{"compound": "double perovskite strontium aluminum tantalate", "space_group": "Fm-3m", "system": "biaxially strained by +1.5% in the (110) plane", "method": "r2SCAN", "remark": "doubtful: two programs disagree under PBEsol", "extinction coefficient κ (λ = 193 nm)": 0.740}
{"compound": "PtSnMoS6", "space_group": "P3m1", "system": "in the unit cell of PtSnMoSe6", "method": "LDA", "density of electronic states g(E) within roughly 0.2 eV on either side of the Fermi level [states/eV per atom]": 0.331}